Ru(η5-C5H5)2 adsorbed on clean Ru(0001), molecularly adsorbed at 0.99 per nm² by r2SCAN+rVV10 (remark: partly dissociated, with a bond stretched by over 18%; at best metastable, as a reacted form is lower in r2SCAN+rVV10) => deformation energy of the surface 0.38 eV, deformation energy of the adsorbate 6.11 eV, interaction energy of the deformed adsorbate and surface -8.30 eV, nonlocal dispersion term of the adsorption energy -1.20 eV
BuPO3H2 adsorbed on dried amorphous SiO2, with strained, exposed Si and 1.4 free OH per nm², molecularly adsorbed at 0.69 per nm² by r2SCAN+rVV10 (remark: one small patch, and a learned potential made the glass; the surface is metastable, as it has a lower form; at best metastable, as a reacted form is lower in r2SCAN+rVV10) => deformation energy of the surface 1.42 eV, deformation energy of the adsorbate 0.54 eV, interaction energy of the deformed adsorbate and surface -4.44 eV, nonlocal dispersion term of the adsorption energy -0.42 eV
HfCl4 on clean β-Si3N4(0001), molecularly adsorbed at 0.67 per nm² by r2SCAN+rVV10 (remark: partly dissociated, with a bond stretched by over 18%; the surface is metastable, as it has a lower form) => deformation energy of the surface 3.24 eV, deformation energy of the adsorbate 5.23 eV, interaction energy of the deformed adsorbate and surface -14.28 eV, nonlocal dispersion term of the adsorption energy -0.67 eV, zero-point energy change on adsorption 0.07 eV, highest harmonic wavenumber of the adsorbate 541 cm-1
CF4 adsorbed on the hydroxylated (0001) surface of α-Al2O3, with 15.3 bridging OH groups per nm², molecularly adsorbed at 0.73 per nm² by r2SCAN+rVV10 => deformation energy of the surface 0.00 eV, deformation energy of the adsorbate 0.00 eV, interaction energy of the deformed adsorbate and surface -0.28 eV, nonlocal dispersion term of the adsorption energy -0.16 eV, zero-point energy change on adsorption 0.01 eV, highest harmonic wavenumber of the adsorbate 1241 cm-1
HfCl4 adsorbed on a free monolayer of WS2, coverage 0.72 per nm², intact by r2SCAN+rVV10 => deformation energy of the surface 0.00 eV, deformation energy of the adsorbate 0.01 eV, interaction energy of the deformed adsorbate and surface -0.45 eV, nonlocal dispersion term of the adsorption energy -0.34 eV, zero-point energy change on adsorption 0.01 eV, highest harmonic wavenumber of the adsorbate 397 cm-1
BuSH adsorbed on bare β-Mo2N(001), molecularly adsorbed at 0.69 per nm² by r2SCAN+rVV10 (remark: the surface is metastable, as it has a lower form; at best metastable, as a reacted form is lower in r2SCAN+rVV10) => deformation energy of the surface 0.15 eV, deformation energy of the adsorbate 0.04 eV, interaction energy of the deformed adsorbate and surface -1.82 eV, nonlocal dispersion term of the adsorption energy -0.54 eV
BuOH adsorbed on hydroxylated anatase TiO2(001), with 4.7 terminal OH per nm², molecularly adsorbed at 0.78 per nm² by r2SCAN+rVV10 (remark: the real surface's reconstruction is left out) => deformation energy of the surface 0.48 eV, deformation energy of the adsorbate 0.05 eV, interaction energy of the deformed adsorbate and surface -1.55 eV, nonlocal dispersion term of the adsorption energy -0.36 eV
AlMe2(OiPr) adsorbed on fluorinated monoclinic HfO2(-111), with 18.3 F per nm², coverage 0.76 per nm², intact by r2SCAN+rVV10 (remark: the surface is metastable, as it has a lower form; a bond of the surface opens) => deformation energy of the surface 2.73 eV, deformation energy of the adsorbate 1.24 eV, interaction energy of the deformed adsorbate and surface -6.16 eV, nonlocal dispersion term of the adsorption energy -0.28 eV
atomic Cl adsorbed on Si(100)-(2×1), with one Cl on each dimer atom, areal density of adsorbates: 0.85 nm⁻² by r2SCAN+rVV10 (remark: a bond of the surface opens) => deformation energy of the surface 2.58 eV, interaction energy of the deformed adsorbate and surface -4.18 eV, nonlocal dispersion term of the adsorption energy -0.20 eV, zero-point energy change on adsorption 0.04 eV, highest harmonic wavenumber of the adsorbate 518 cm-1
H2 adsorbed on Si0.5Ge0.5(100), with OH on each dimer's Si and H on its Ge, on alternate sides of the row, coverage 0.82 per nm², intact by r2SCAN+rVV10 (remark: one random arrangement of the alloy) => deformation energy of the surface 0.00 eV, deformation energy of the adsorbate 0.00 eV, interaction energy of the deformed adsorbate and surface -0.07 eV, nonlocal dispersion term of the adsorption energy -0.05 eV, zero-point energy change on adsorption 0.07 eV, highest harmonic wavenumber of the adsorbate 4364 cm-1
atomic N on Cl/Ge(100)-(2×1) with a single Cl bonded to every dimer atom, areal density of adsorbates: 0.78 nm⁻² by r2SCAN+rVV10 (remark: distant slab atoms move, so it may depend on the cell's size; a bond of the surface opens) => deformation energy of the surface 2.18 eV, interaction energy of the deformed adsorbate and surface -5.67 eV, nonlocal dispersion term of the adsorption energy -0.13 eV, zero-point energy change on adsorption 0.09 eV, highest harmonic wavenumber of the adsorbate 655 cm-1
RuCp2 adsorbed on bare Ir(111), coverage 0.98 per nm², intact by r2SCAN+rVV10 (remark: partly dissociated, with a bond stretched by over 18%; at best metastable, as a reacted form is lower in r2SCAN+rVV10) => deformation energy of the surface 0.57 eV, deformation energy of the adsorbate 8.14 eV, interaction energy of the deformed adsorbate and surface -10.33 eV, nonlocal dispersion term of the adsorption energy -1.23 eV
InCl3 adsorbed on the clean Cu(111) surface, molecularly adsorbed at 1.14 per nm² by r2SCAN+rVV10 (remark: at best metastable, as a reacted form is lower in r2SCAN+rVV10) => deformation energy of the surface 0.28 eV, deformation energy of the adsorbate 0.94 eV, interaction energy of the deformed adsorbate and surface -3.55 eV, nonlocal dispersion term of the adsorption energy -0.57 eV, zero-point energy change on adsorption 0.00 eV, highest harmonic wavenumber of the adsorbate 265 cm-1
N2H4 adsorbed on the clean W(110) surface, molecularly adsorbed at 0.88 per nm² by r2SCAN+rVV10 => deformation energy of the surface 0.15 eV, deformation energy of the adsorbate 0.32 eV, interaction energy of the deformed adsorbate and surface -2.51 eV, nonlocal dispersion term of the adsorption energy -0.32 eV, zero-point energy change on adsorption 0.08 eV, highest harmonic wavenumber of the adsorbate 3468 cm-1
SiPh(OMe)3 adsorbed on bare Cu2O(111), molecularly adsorbed at 0.81 per nm² by r2SCAN+rVV10 (remark: the surface is metastable, as it has a lower form) => deformation energy of the surface 1.67 eV, deformation energy of the adsorbate 2.24 eV, interaction energy of the deformed adsorbate and surface -6.38 eV, nonlocal dispersion term of the adsorption energy -0.94 eV
SiH3(NMe2) adsorbed on hydroxylated monoclinic ZrO2(-111), with 4.5 bridging OH per nm², molecularly adsorbed at 0.75 per nm² by r2SCAN+rVV10 (remark: a bond of the surface opens) => deformation energy of the surface 2.08 eV, deformation energy of the adsorbate 3.33 eV, interaction energy of the deformed adsorbate and surface -7.30 eV, nonlocal dispersion term of the adsorption energy -0.50 eV
freestanding WSe2 monolayer with adsorbed H2, molecularly adsorbed at 0.66 per nm² by r2SCAN+rVV10 => deformation energy of the surface 0.00 eV, deformation energy of the adsorbate 0.00 eV, interaction energy of the deformed adsorbate and surface -0.03 eV, nonlocal dispersion term of the adsorption energy -0.03 eV, zero-point energy change on adsorption 0.02 eV, highest harmonic wavenumber of the adsorbate 4403 cm-1
pyridine adsorbed on 4H-SiC(0001), with one H on each top Si atom, coverage 1.02 per nm², intact by r2SCAN+rVV10 => deformation energy of the surface 0.00 eV, deformation energy of the adsorbate 0.00 eV, interaction energy of the deformed adsorbate and surface -0.34 eV, nonlocal dispersion term of the adsorption energy -0.26 eV
SiH4/TiN(100) adsorption system with a bare substrate, molecularly adsorbed at 0.86 per nm² by r2SCAN+rVV10 => deformation energy of the surface 0.40 eV, deformation energy of the adsorbate 2.90 eV, interaction energy of the deformed adsorbate and surface -4.14 eV, nonlocal dispersion term of the adsorption energy -0.27 eV, zero-point energy change on adsorption 0.05 eV, highest harmonic wavenumber of the adsorbate 2056 cm-1
HfCl4 adsorbed on GaN(10-10), with one F on each top Ga and one H on each top N, coverage 1.01 per nm², intact by r2SCAN+rVV10 (remark: at best metastable, as a reacted form is lower in r2SCAN+rVV10) => deformation energy of the surface 0.25 eV, deformation energy of the adsorbate 0.87 eV, interaction energy of the deformed adsorbate and surface -2.80 eV, nonlocal dispersion term of the adsorption energy -0.49 eV, zero-point energy change on adsorption 0.02 eV, highest harmonic wavenumber of the adsorbate 386 cm-1
MoO2Cl2 adsorbed on the clean Si-Co-Si-terminated CoSi2(111) surface, molecularly adsorbed at 0.91 per nm² by r2SCAN+rVV10 (remark: partly dissociated, with a bond stretched by over 18%) => deformation energy of the surface 0.89 eV, deformation energy of the adsorbate 8.85 eV, interaction energy of the deformed adsorbate and surface -13.18 eV, nonlocal dispersion term of the adsorption energy -0.59 eV, zero-point energy change on adsorption 0.04 eV, highest harmonic wavenumber of the adsorbate 798 cm-1
atomic F adsorbed on bare θ-TaN(0001), ending in Ta, areal density of adsorbates: 1.12 nm⁻² by r2SCAN+rVV10 (remark: the surface is metastable, as it has a lower form) => deformation energy of the surface 0.08 eV, interaction energy of the deformed adsorbate and surface -6.24 eV, nonlocal dispersion term of the adsorption energy -0.10 eV, zero-point energy change on adsorption 0.05 eV, highest harmonic wavenumber of the adsorbate 402 cm-1
GaMe3 adsorbed on hydroxylated wurtzite ZnO(10-10), with 3.0 terminal OH, 3.0 bridging OH and 3.0 H2O per nm², molecularly adsorbed at 0.75 per nm² by r2SCAN+rVV10 (remark: a bond of the surface opens) => deformation energy of the surface 0.50 eV, deformation energy of the adsorbate 0.28 eV, interaction energy of the deformed adsorbate and surface -1.85 eV, nonlocal dispersion term of the adsorption energy -0.36 eV
AlMe3 adsorbed on bare C54-TiSi2(001), molecularly adsorbed at 0.64 per nm² by r2SCAN+rVV10 (remark: the thin slab distorts; the surface is metastable, as it has a lower form; a bond of the surface opens) => deformation energy of the surface 0.68 eV, deformation energy of the adsorbate 1.86 eV, interaction energy of the deformed adsorbate and surface -4.49 eV, nonlocal dispersion term of the adsorption energy -0.48 eV
OH adsorbed on hydroxylated bixbyite Y2O3(111), with 3.1 bridging OH per nm², molecularly adsorbed at 0.52 per nm² by r2SCAN+rVV10 (remark: the gap nearly closes, so it's sensitive to the cell and method) => deformation energy of the surface 1.45 eV, deformation energy of the adsorbate 0.01 eV, interaction energy of the deformed adsorbate and surface -3.31 eV, nonlocal dispersion term of the adsorption energy -0.10 eV, zero-point energy change on adsorption 0.11 eV, highest harmonic wavenumber of the adsorbate 3833 cm-1
Si2Cl6 on clean NiSi(010) (Pnma setting, b the shortest axis), molecularly adsorbed at 0.89 per nm² by r2SCAN+rVV10 (remark: the thin slab distorts; the surface is metastable, as it has a lower form; at best metastable, as a reacted form is lower in r2SCAN+rVV10) => deformation energy of the surface 0.06 eV, deformation energy of the adsorbate 0.09 eV, interaction energy of the deformed adsorbate and surface -0.93 eV, nonlocal dispersion term of the adsorption energy -0.60 eV
GeH4 on AlN(0001) terminated by a 3:1 mix of NH2 and NH3 on the top Al atoms, molecularly adsorbed at 1.00 per nm² by r2SCAN+rVV10 (remark: the slab has an unscreened polarization field) => deformation energy of the surface 0.00 eV, deformation energy of the adsorbate 0.00 eV, interaction energy of the deformed adsorbate and surface -0.22 eV, nonlocal dispersion term of the adsorption energy -0.13 eV, zero-point energy change on adsorption 0.03 eV, highest harmonic wavenumber of the adsorbate 2169 cm-1
HF adsorbed on the clean Mo(110) surface, molecularly adsorbed at 0.89 per nm² by r2SCAN+rVV10 (remark: at best metastable, as a reacted form is lower in r2SCAN+rVV10) => deformation energy of the surface 0.03 eV, deformation energy of the adsorbate 0.04 eV, interaction energy of the deformed adsorbate and surface -0.48 eV, nonlocal dispersion term of the adsorption energy -0.10 eV, zero-point energy change on adsorption 0.01 eV, highest harmonic wavenumber of the adsorbate 3277 cm-1